Computed values

Calculations on orthorhombic CoO2 [Pnnm] with r2SCAN+U+rVV10 yield an E_form of -0.89 eV/atom.

Calculations on FeCrO3 [Pnma] with r2SCAN+U yield an E_form of -2.00 eV/atom.

With r2SCAN+rVV10, we obtain for IrAsO5 [P21212] (remark: the magnetic order is undecided) a magnetic moment per atom of 0.04 μB/atom.

With r2SCAN meta-GGA, we obtain for trigonal V5O6 [P3_112] (element: Li) a maximum lattice strain upon complete lithium intercalation of 0.80 % and an interstitial lithium storage capacity of 75 mAh/g.

Calculations on PdTaBO6 [P42/m] with r2SCAN meta-GGA yield a magnetic moment per atom of 0.00 μB/atom.

With r2SCAN meta-GGA, we obtain for orthorhombic ScMnNi [Imma] an E_form of -0.35 eV/atom.

With r2SCAN meta-GGA, we obtain for orthorhombic Th4FeC3 [Amm2] a max. atomic moment of 1.68 Bohr magnetons, a magnetisation μ_0M of 0.00 T, a magnitude of the spin polarisation of the Fermi-level density of states of 0.00 % and a FM stabilisation energy against the most favourable competing order of -14.6 meV per magnetic atom.

With r2SCAN meta-GGA, we obtain for LiFe6Ge4 [R-3m] a magnetic moment per atom of 0.00 μB/atom.